Computed values

Ni6Pt in C2/m, #12; r2SCAN; single-crystal elastic constant C46 -17.6 GPa
La4MgIn3 in I4/mmm; r2SCAN; single-crystal elastic constant C11 84.4 GPa; single-crystal elastic constant C12 11.6 GPa; single-crystal elastic constant C13 42.8 GPa; single-crystal elastic constant C33 56.2 GPa; single-crystal elastic constant C44 38.7 GPa; single-crystal elastic constant C66 10.2 GPa
PtRh2W in Amm2, #38; r2SCAN; single-crystal elastic constant C11 531 GPa; single-crystal elastic constant C12 222 GPa; single-crystal elastic constant C13 215 GPa; single-crystal elastic constant C22 479 GPa; single-crystal elastic constant C23 207 GPa; single-crystal elastic constant C33 480 GPa
Ga2NiYb in Cmcm, #63; r2SCAN; single-crystal elastic constant C11 157 GPa; single-crystal elastic constant C12 61.1 GPa; single-crystal elastic constant C13 83.7 GPa; single-crystal elastic constant C22 98.4 GPa; single-crystal elastic constant C23 43.6 GPa; single-crystal elastic constant C33 130 GPa
As4HfNi4Zr2 in Pm, #6; r2SCAN; single-crystal elastic constant C11 219 GPa; single-crystal elastic constant C12 96.2 GPa; single-crystal elastic constant C13 99.3 GPa; single-crystal elastic constant C22 232 GPa; single-crystal elastic constant C23 112 GPa; single-crystal elastic constant C33 253 GPa
CaIrInSn in Cmc21; r2SCAN; single-crystal elastic constant C11 148 GPa; single-crystal elastic constant C12 48.7 GPa; single-crystal elastic constant C13 83.5 GPa; single-crystal elastic constant C22 116 GPa; single-crystal elastic constant C23 50.5 GPa; single-crystal elastic constant C33 118 GPa
C11H10N4O3 in P-1, #2; r2SCAN+rVV10; single-crystal elastic constant C45 0.7 GPa; single-crystal elastic constant C46 4.0 GPa; single-crystal elastic constant C56 1.9 GPa
C12H8Cl2FeO4S8 in P-1; r2SCAN+rVV10; single-crystal elastic constant C45 -3.1 GPa; single-crystal elastic constant C46 7.4 GPa; single-crystal elastic constant C56 -0.6 GPa